{"formula": "Ni₁₃Pd₄Zn₂In₅N₄(001)", "sg": "P4/mmm, tetragonal", "case": "no spin", "xc": "r²SCAN", "surface energy per unit area [J m-2]": 1.31}
{"formula": "ZrCuSb(331)", "sg": "F-43m, cubic", "xc": "r²SCAN", "surface energy per unit area [J m-2]": 0.46}
{"formula": "tetragonal Sr₂MgTeO₆(211)", "xc": "r²SCAN", "surface energy per unit area [J m-2]": 1.47}
{"formula": "Co₂AlB₂(041)", "sg": "Cmmm, orthorhombic", "xc": "r²SCAN", "surface energy per unit area [J m-2]": 1.63}
{"formula": "K₂PbSnBr₂Cl₄(011)", "sg": "P2₁/c, monoclinic", "xc": "r²SCAN+rVV10", "remark": "perhaps lowered by a distortion", "surface energy per unit area [J m-2]": 0.25}
{"formula": "BiMnSbS₄(131)", "sg": "Cmc2₁, orthorhombic", "xc": "r²SCAN+rVV10", "surface energy per unit area [J m-2]": 0.49}
{"formula": "BaPtSb(114)", "sg": "I4₁md, tetragonal", "xc": "r²SCAN", "surface energy per unit area [J m-2]": 0.72}
{"formula": "CuAsTe(312)", "sg": "Pnma, orthorhombic", "xc": "r²SCAN+rVV10", "surface energy per unit area [J m-2]": 0.54}